Computed values

| crystal | space group | system | method | remark | result |
|---|---|---|---|---|---|
| wurtzite aluminum nitride | P6_3mc | nearest-neighbor N_i–Y_Al pair, charge 0, spin 1/2, about Cs symmetry, nucleus: N with 1 N at 1.34 Å, 2 Al at 1.79 to 1.91 Å and 1 Y at 2.29 Å, part of the defect and with the most spin, mean of 2 alike | r2SCAN on HSE06 geometries | in a test radical the isotropic part was over 25% off the all-electron value | ¹⁴N Fermi contact hyperfine constant 21.9 MHz; axial part b of the ¹⁴N hyperfine interaction (A∥ = a_iso + 2b) 21.0 MHz |
| wurtzite GaN | P63mc | As on N's site next to Be on Ga's site, charge 0, spin 1/2, about Cs symmetry, nucleus: N with 1 Be at 1.73 Å and 3 Ga at 1.94 to 1.98 Å, 3.02 Å from the atom with the most spin | PBEsol on HSE06 geometries | - | ¹⁴N Fermi contact hyperfine constant 8.21 MHz; axial part b of the ¹⁴N hyperfine interaction (A∥ = a_iso + 2b) 3.62 MHz; local spin population from Voronoi analysis 0.072 electrons |
| c-boron nitride | - | nearest-neighbor H_i–S_N pair, charge +1, spin 1/2, about Cs symmetry, nucleus: N with 1 H at 1.03 Å and 3 B at 1.53 to 1.54 Å, 2.37 Å from the atom with the most spin | HSE06 | this charge is never the stable one | ¹⁴N Fermi contact hyperfine constant 52.4 MHz; axial part b of the ¹⁴N hyperfine interaction (A∥ = a_iso + 2b) 10.8 MHz; ¹⁴N quadrupole coupling constant e²qQ/h 0.30 MHz; electric field gradient asymmetry parameter 0.22; local spin population from Voronoi analysis 0.159 electrons; site-projected net spin of s character (PAW sphere) 0.018 electrons |